Computed values

DFT (r2SCAN) gives ordered Ba1.5Sr0.5SnTe3 in P1, triclinic (remark: doubtful: the cells may differ in a second way, such as a distortion that only some of them made, so their differences needn't come from the stated change) an enthalpy of mixing ΔH_mix from the C2/c end members Ba2SnTe3 and Sr2SnTe3 of 1.454 meV/atom.